Computed values

[r²SCAN] CmOCl (P4/nmm): calculated band gap with SOC = 3.23 eV
[HSE] AuH3SBr3 (Pc): calculated band gap with SOC = 0.00 eV
[r²SCAN] Pt3Ag5 (R-3m): calculated band gap with SOC = 0.00 eV
[HSE] Li4Y3BiS8 (R-3m): calculated band gap with SOC = 2.47 eV
[r²SCAN] Hf2Zr4Ga3C3 (C2/c): calculated band gap with SOC = 0.00 eV
[HSE] Y4GeSb2Te (P2/m): calculated band gap with SOC = 0.00 eV
[r²SCAN] Pt3Cu (R-3m): calculated band gap with SOC = 0.00 eV
[r2SCAN+rVV10] RbTlPSe4 (P2_1/m): calculated band gap with SOC = 0.00 eV
[r²SCAN] Sr2Ir3Ga9 (C2/c): calculated band gap with SOC = 0.00 eV
[r²SCAN] La2Ir (Pnma): calculated band gap with SOC = 0.00 eV
[r²SCAN] Ta2WMo2Si3 (Ibam): calculated band gap with SOC = 0.00 eV
[r²SCAN] La2Pt4In3Si (P-4m2): calculated band gap with SOC = 0.00 eV
[r²SCAN] Yb2InGe2 (P4/mbm): calculated band gap with SOC = 0.00 eV
[r²SCAN] AgIn4Bi (C2/m): calculated band gap with SOC = 0.00 eV
[HSE] BiPdPtO6 (P-31c): calculated band gap with SOC = 0.00 eV
[r²SCAN] RhInSn2 (Cmcm): calculated band gap with SOC = 0.00 eV